Simulation summary

FrAsCl6 [C2/c, monoclinic] / r2SCAN+rVV10 shifted to the HSE06 gap / refractive index n for 589 nm light polarised at 35° to the c axis: 1.94 / refractive index along the b axis at 589 nm: 1.95 / real part of the refractive index at 589 nm with the electric field 49° off the a axis: 1.97